First-principles data

formula, system, method, d(Si–O) of the new bond in the product [Å]
"SiO₂(101) (α-cristobalite, 4.9 single silanols/nm²)", "reaction O-H* + Si(OMe)4 + H2O → O-Si(OMe)3* + MeOH + H2O (first ligand exchange), calculated in a cell of 1.63 square nanometers", r²SCAN+rVV10, 1.62